Simulation summary

When CrNpCl₆ (C2/m, monoclinic) is calculated with r2SCAN+U+rVV10, the Cr magnetic moment is 2.88 μ_B and the Np magnetic moment is 3.55 μ_B.
We ran r2SCAN+rVV10 on Ag₂GaSnSe₄ (I-4, tetragonal) and found that its Sn magnetic moment is 0.06 μ_B and its Se magnetic moment is 0.05 μ_B.
We ran r2SCAN+U on Cu2CrO4 (I41/amd) and found that its Cu magnetic moment is 0.64 μ_B, its Cr magnetic moment is -1.41 μ_B and its O magnetic moment is 0.11 μ_B.
We ran r²SCAN on Ca2YMg2 (Cmmm) and found that its Y magnetic moment is 0.17 μ_B.
We ran r²SCAN on FePdAu (I4mm, tetragonal) and found that its Fe magnetic moment is 3.30 μ_B, its Pd magnetic moment is 0.28 μ_B and its Au magnetic moment is 0.05 μ_B.
We ran r²SCAN on CsMgPuF₆ (Imma, orthorhombic) and found that its Pu magnetic moment is 4.41 μ_B.
When MnNiPtAl (I-4m2, tetragonal) is calculated with r²SCAN, the Mn magnetic moment is 3.80 μ_B, the Ni magnetic moment is 0.63 μ_B, the Pt magnetic moment is 0.25 μ_B and the Al magnetic moment is -0.04 μ_B.
We ran r²SCAN on NiPd2Pt (P4/mmm) and found that its Ni magnetic moment is 1.01 μ_B, its Pd magnetic moment is 0.32 μ_B and its Pt magnetic moment is 0.36 μ_B.
We ran r²SCAN on Zr4CuC2S (P-6m2) and found that its Cu magnetic moment is 0.08 μ_B.
We ran r²SCAN on Ba₈InSn₂ (Immm, orthorhombic) and found that its In magnetic moment is -0.04 μ_B and its Sn magnetic moment is -0.05 μ_B.
When Cs2EuBr2Cl2 (I4/mmm) is calculated with r2SCAN+rVV10, the Eu magnetic moment is 6.83 μ_B.
We ran r²SCAN on MgTi2V (P4/mmm) and found that its Mg magnetic moment is -0.04 μ_B, its Ti magnetic moment is -0.28 μ_B and its V magnetic moment is 1.70 μ_B.